DFT results

| Compound | Space group | System | Theory | Result |
|---|---|---|---|---|
| Se5S | C2 | temperature: 600, bands: hse06, carriers: holes, doping: 19 | phonons at Γ and the response to a field (r2SCAN) | static dielectric constant used in AMSET 7.7; effective POP energy 16 meV |
| rutile MgF2 | P42/mnm | (110) surface | DFT-r2SCAN | surface energy γ 0.78 J m-2 |
| AlTiOs2 | P4/mmm | (201) slab | DFT-r2SCAN | work function φ 4.05 eV |
| NiSr3O4 | I4/mmm | - | r2SCAN+rVV10 | G-modulus 49 GPa; elastic modulus 127 GPa |
| Au2Pd5O8 | C222 | - | DFT-r2SCAN | theoretical density 8.81 g/cm³; cohesive energy (E_coh) 3.73 eV/atom; density of states at the Fermi energy 0.073 per eV per atom |
| ScAsS | Pnma | - | DFT-r2SCAN | bulk modulus 54 GPa |
| Zr3B4Se | P-6m2 | - | DFT-r2SCAN | bulk modulus 202 GPa |
| Ga11O15N | P1 | - | DFT-HSE06 | mean atomic volume 10.3 Å³ per atom |